Computed values

SnGe2Te3(010) surface in No. 8, slab thickness = 4.2 Å | PET-MAD-S 1.6 (machine-learned potential) | E_surf 0.2 J/m^2
Fe2Ni in P-3m1, (10-10) surface, 16.8 Å film | PET-OMat-S (machine-learned potential) | E_surf 2.2 J/m^2
TiCrO4(100) surface in No. 31, slab thickness = 4.4 Å | PET-OMat-S (machine-learned potential) | E_surf 1.2 J/m^2
hcp Pb(0001) surface in No. 194, slab thickness = 17.5 Å | PET-MAD-S 1.6 (machine-learned potential) | E_surf 0.3 J/m^2 [observed: Pb (Fm-3m): mean surface energy 0.56 J/m² (generally measured just below melting point)]